a-InGaZnO4 (low density, 4.75 g/cc), Zn atom (bonded to 4 O; 2.94 Å from the defect) at an O vacancy holding one H (charge -1; as H on metal; the missing O was bonded to 1 In and 2 Ga; nearest metals Ga at 1.6 Å, Ga at 1.8 Å, In at 2.3 Å, Zn at 3.2 Å and Zn at 3.2 Å)
functional: DFT (r2SCAN)
remark: such values missed their lab check; a learned potential made the glass; metals trap two of the electrons, and in HSE06 such forms are almost never as stable as charge +1; the sign means little, as η is near 1
⁶⁷Zn quadrupolar coupling constant C_Q: -26.8 MHz
EFG asymmetry parameter η: 1